Calculations on a monoclinic CaLaCrMoO<sub>6</sub>(010) slab [Pc, No. 7] with PET-MAD, on structures that it relaxed and DFT didn't (remark: on (010), C next to Cr, H to O) yield a MLIP energy of adjacent coadsorbed CH<sub>4</sub> fragments (MLIP-relaxed structures) of 0.70 eV.
With PET-MAD, on structures that it relaxed and DFT didn't, we obtain for the (31-1) surface of Ca2Mn3O8 [C2/m] (remark: on (31−1), C next to Mn, H to O) a MLIP energy of adjacent coadsorbed CH<sub>4</sub> fragments (MLIP-relaxed structures) of 0.79 eV.